Calculated properties

At the DFT-HSE06 level, the (100) surface of Fe2B [I4/mcm] (10.0 Å film) shows a calculated bandgap energy of 0.00 eV. In experiments on bulk Fe2B (I4/mcm), the band gap is 0 eV (a metal, no gap).